Computed values

Calculations on Zr2O3 (space group P-4m2) (compare: mixture) with GGA-PBEsol yield a PBEsol equilibrium volume of 11.05 A^3/atom and a PBEsol formation enthalpy ΔH$_{f}$ at 0 K of -3.233 eV atom⁻¹.

With r²SCAN, we obtain for NbCo$_{5}$ (space group No. 123) a ΔH$_{f}$ of 0.01 eV atom⁻¹.

Calculations on Pr$_{2}$CuTaO$_{6}$ (space group No. 14) with r²SCAN yield a ΔH$_{f}$ of -3.00 eV atom⁻¹.

Calculations on La$_{2}$RuVO$_{6}$ (space group No. 14) with r²SCAN yield a mass density of 7.16 g cm⁻³, a decomposition energy ΔE$_{d}$ (compound minus competing phases) of 143 meV per atom and a cohesive energy of 6.44 eV atom⁻¹.